RbLuS₂(0001) covered by CuAl(101̄), lattice match 2; r²SCAN+rVV10 with HSE06 band edges (remark: this method failed a lab check: a barrier's change between two metals on one substrate); n-type Schottky barrier height 3.00 eV; p-type Schottky barrier height 0.230 eV
I41md NbP(001) on C2/c Al2Ge2O7(110); r²SCAN+rVV10 with HSE06 band edges (remark: this method failed a lab check: a barrier's change between two metals on one substrate); n-type Schottky barrier height 1.08 eV; p-type Schottky barrier height 4.58 eV
InGaP₂(100) [zincblende (110)] covered by Ag₂F(101̄0); r²SCAN+rVV10 with HSE06 band edges (remark: this method failed a lab check: a barrier's change between two metals on one substrate); n-type Schottky barrier height 1.21 eV; p-type Schottky barrier height 0.568 eV
Zn₃Mo₂O₉(001) covered by HfSi(001); r²SCAN+rVV10 with HSE06 band edges (remark: this method failed a lab check: a barrier's change between two metals on one substrate); n-type Schottky barrier height 1.27 eV; p-type Schottky barrier height 3.13 eV
single-layer ZrSe₂ on a WSi₂(110) electrode; r²SCAN+rVV10 with HSE06 band edges (remark: this method failed a lab check: a barrier's change between two contacts, against spectra); n-type Schottky barrier height 0.307 eV; p-type Schottky barrier height 0.735 eV
single-layer WS₂ on a Pt(100) electrode; r²SCAN+rVV10 with HSE06 band edges (remark: this method failed a lab check: a barrier's change between two contacts, against spectra); n-type Schottky barrier height 1.05 eV; p-type Schottky barrier height 1.02 eV
KLuS₂(101̄4) covered by Ti₃InN(110); r²SCAN+rVV10 with HSE06 band edges (remark: this method failed a lab check: a barrier's change between two metals on one substrate); n-type Schottky barrier height 0.400 eV; p-type Schottky barrier height 2.88 eV
rhombohedral MoS₂(0001) covered by tetragonal YSi₂(001); r²SCAN+rVV10 with HSE06 band edges (remark: this method failed a lab check: a barrier's change between two metals on one substrate); n-type Schottky barrier height 0.353 eV; p-type Schottky barrier height 1.06 eV
amorphous Al₀.₉Sc₀.₁O₀.₉₁N₀.₃₉/4H-SiC interface; r²SCAN with hybrid band edges (remark: a learned potential made the glass; this method failed a lab check: barrier for electrons); conduction-band offset ΔEc (barrier for electrons) 0.608 eV
GdNbO₄(110) covered by Pt(111); r²SCAN+rVV10 with HSE06 band edges (remark: this method failed a lab check: a barrier's change between two metals on one substrate; 4f levels left out); n-type Schottky barrier height 2.89 eV; p-type Schottky barrier height 2.29 eV
Lu₂SiO₅(111̄) covered by Ti(0001), lattice match 2; r²SCAN+rVV10 with HSE06 band edges (remark: this method failed a lab check: a barrier's change between two metals on one substrate); n-type Schottky barrier height 1.14 eV; p-type Schottky barrier height 5.37 eV
CeO₂(111) covered by Cu₂SnTe₃(101); r²SCAN+rVV10 with HSE06 band edges (remark: this method failed a lab check: a barrier's change between two metals on one substrate); n-type Schottky barrier height 0.763 eV; p-type Schottky barrier height 2.71 eV
Fm-3m Pt(111) on R-3m Tl2O(0001); r²SCAN+rVV10 with HSE06 band edges (remark: this method failed a lab check: a barrier's change between two metals on one substrate); n-type Schottky barrier height -0.168 eV; p-type Schottky barrier height 1.13 eV
BeTe(110) covered by Ca(110); r²SCAN+rVV10 with HSE06 band edges (remark: this method failed a lab check: a barrier's change between two metals on one substrate); n-type Schottky barrier height 0.650 eV; p-type Schottky barrier height 1.73 eV
hexagonal CdS(101̄0) covered by Pt(100), lattice match 4; r²SCAN+rVV10 with HSE06 band edges (remark: this method failed a lab check: a barrier's change between two metals on one substrate); n-type Schottky barrier height 0.415 eV; p-type Schottky barrier height 1.78 eV; vs lab value: Pt on CdS: Schottky barrier for electrons 1.1 eV (300 K, n-type, chemically prepared surface, photoelectric)
Yb contact on SiGe(110); r²SCAN with HSE06 band edges; n-type Schottky barrier height 0.688 eV; p-type Schottky barrier height 0.346 eV
Pm-3m TbMg(111) on I4/mcm CsN3(110); r²SCAN+rVV10 with HSE06 band edges (remark: this method failed a lab check: a barrier's change between two metals on one substrate; 4f levels left out); n-type Schottky barrier height 0.913 eV; p-type Schottky barrier height 4.49 eV
Pb₂O₃(101̄) covered by Na(110); r²SCAN+rVV10 with HSE06 band edges (remark: this method failed a lab check: a barrier's change between two metals on one substrate); n-type Schottky barrier height 0.166 eV; p-type Schottky barrier height 1.82 eV
amorphous Al0.7Er0.3O1.5 on 4H-SiC; r²SCAN with hybrid band edges (remark: a learned potential made the glass; this method failed a lab check: barrier for electrons; 4f levels left out); conduction-band offset ΔEc (barrier for electrons) 0.885 eV
P63/mmc Ho(0001) on R-3m Ba3V2O8(0001); r²SCAN+rVV10 with HSE06 band edges (remark: this method failed a lab check: a barrier's change between two metals on one substrate; 4f levels left out); n-type Schottky barrier height 0.485 eV; p-type Schottky barrier height 4.86 eV
Ta contact on GaAs(110); r²SCAN with HSE06 band edges (remark: this method failed a lab check: a barrier's change between two contacts on one III–V crystal; this method failed a lab check: a barrier's change between two nitrides or other such compounds on Si or Ge); n-type Schottky barrier height 0.840 eV; p-type Schottky barrier height 0.386 eV; vs lab value: Ta on GaAs: Schottky barrier for electrons 0.85 eV (300 K)
CoAl(110) on SrO-ended SrTiO3(001) (cubic perovskite structure); r²SCAN+rVV10 with HSE06 band edges; n-type Schottky barrier height 1.13 eV
Er₃Si₅ contact on BeTe(001); r²SCAN with HSE06 band edges (remark: this method failed a lab check: a barrier's change between two contacts on one III–V crystal; this method failed a lab check: a barrier's change between two nitrides or other such compounds on Si or Ge; 4f levels left out); n-type Schottky barrier height 2.00 eV; p-type Schottky barrier height 0.409 eV
cubic C(100) covered by NiSi₂(111), lattice match 4; r²SCAN+rVV10 with HSE06 band edges (remark: this method failed a lab check: a barrier's change between two metals on one substrate); n-type Schottky barrier height 4.27 eV; p-type Schottky barrier height 1.03 eV